DFT results

A surface Mo atom (bonded to 10 Mo, and to Cl and Mo of the adsorbate; 0.1 Å above the adsorbate-free surface's top heavy atom) beside the adsorbed product of the step MoO2Cl* → MoO2* + Cl* (earlier: MoO2Cl2 dissociates at its bond to Cl) on clean (110) surface of molybdenum (coverage 0.89 per nm²) was studied in r²SCAN+rVV10 (remark: the product may have lower forms), where its shortest bond length Mo-Mo equals 2.59 Å, its longest bond length Mo-Mo equals 3.22 Å, its bond length Mo-Cl (to the adsorbate) equals 2.52 Å and its bond length Mo-Mo (to the adsorbate) equals 3.26 Å.